Calculated properties

| Formula | Symmetry | System | Method | Remark | Ionization potential [eV] |
|---|---|---|---|---|---|
| Y2CI2 | R-3m | sheet, 1 layer | LDA | - | 5.31 |
| HgCaBr2 | R-3m, no. 166 | (11-20) slab, d_slab = 6.2 Å | r²SCAN | - | 5.60 |
| CdAg2SiSeTe3 | Cm, no. 8 | (010) slab, d_slab = 17.5 Å | HSE06 | - | 5.71 |
| HfAsP | P4/nmm, no. 129 | (100) slab, d_slab = 3.6 Å | r²SCAN+SOC | - | 5.19 |
| MgNiO3 | R-3 | (0001) surface, 18.0 Å film | rVV10 | doubtful: the cell may not be fully relaxed | 7.04 |
| InHBr | C2/m, no. 12 | (001) slab, d_slab = 4.5 Å | GGA-PBEsol | - | 5.51 |
| K2MgSnTe4 | I-42m | (100) surface, 17.1 Å film | r²SCAN | - | 5.75 |
| Na6OTe2 | P-3m1 | (10-10) surface, 5.9 Å film | HSE06 | - | 4.96 |
| ZrS2 | - | ultrathin sheet | HSE06 | - | 7.11 |
| HgCaI2 | R-3m, no. 166 | (11-20) slab, d_slab = 11.0 Å | N12 | - | 5.50 |
| GaAgOS | P2_1/c, no. 14 | (001) slab, d_slab = 14.6 Å | HLE17 | - | 7.65 |
| ScNaCs2H6 | Fm-3m, no. 225 | (110) slab, d_slab = 6.3 Å | WC | - | 4.48 |